Simulation summary

crystal; symmetry; theory; result
YCu3Al2; P6/mmm, no. 191; r²SCAN; enthalpy of formation -0.39 eV per atom
SnHfO3; P21/m, no. 11; PBEsol; "directional harmonic mean hole mass ⟨1/mh*⟩⁻¹ 1.000 m_0; Hill shear modulus 56.75 GPa; isotropic Young's modulus in the Voigt–Reuss–Hill (VRH) scheme 141.7 GPa; Poisson's ratio (Voigt–Reuss–Hill average) 0.248; vL (polycrystal) 4.568 km s⁻¹"